* orthorhombic intermetallic MgGa2 (Pbam, No. 55): r²SCAN resistivity times mean free path along worst axis 33.1 ×10⁻¹⁶ Ω m²
* tetragonal lanthanum iron cobalt silicide La2Fe3CoSi4 (P-4m2, No. 115): r²SCAN resistivity times mean free path along worst axis 32.7 ×10⁻¹⁶ Ω m²